First-principles data

According to r²SCAN (on a learned potential's structures, which DFT didn't relax again where its forces were small, with any size correction from that potential's own relaxations), Ag24Sb7PS32 (space group Cm) (ion: Ag, by: vacancy, directions: 1) has an activation energy for silver migration by the vacancy mechanism along the most favourable path of 0.43 eV.
At the r²SCAN (on a learned potential's structures, which DFT didn't relax again where its forces were small, with any size correction from that potential's own relaxations) level, EuAg4Ga (space group Cmmm) (ion: Ag, by: vacancy, directions: 1) shows an activation energy for silver migration by the vacancy mechanism along the most favourable path of 0.65 eV.